Calculated properties

[r²SCAN] Cd30S11Se21Sn (Cm), Ag interstitial (Ag_{i}): volume that one added Ag atom takes up = 28.6 Å³, change of the cell's net moment with one Ag atom added = 0.87 μB
[r²SCAN+rVV10] In4S6Se2Sn (Cm), Ag interstitial (Ag_{i}): volume that one added Ag atom takes up = 22.3 Å³, change of the cell's net moment with one Ag atom added = 0.00 μB
[r²SCAN+rVV10] Hg2In8S13Se3Sn (R3m), Ag interstitial (Ag_{i}): volume that one added Ag atom takes up = 22.8 Å³
[r²SCAN+rVV10] Mg25Se27Sn (I4mm), Ag interstitial (Ag_{i}): volume that one added Ag atom takes up = 8.4 Å³, change of the cell's net moment with one Ag atom added = 0.00 μB
[r²SCAN+rVV10] TlMg3In5Te12 (I-4), interstitial Ag: volume that one added Ag atom takes up = 40.3 Å³
[r²SCAN+rVV10] NaS4ScSe2Ti2 (C2/m), Ag interstitial (Ag_{i}): volume that one added Ag atom takes up = 3.1 Å³, change of the cell's net moment with one Ag atom added = 0.00 μB
[r²SCAN+rVV10] In8S5Se7 (Imm2), Ag interstitial (Ag_{i}): volume that one added Ag atom takes up = 2.4 Å³, change of the cell's net moment with one Ag atom added = 0.00 μB